DFT results

NiV2Si2 [#127] / SevenNet-0 (machine-learned potential) / volume 12.6 Å³ per atom
spinel zinc gallate, biaxially strained by +1.5% in the (001) plane / GFN1-xTB (tight binding) / volume 11.8 Å³ per atom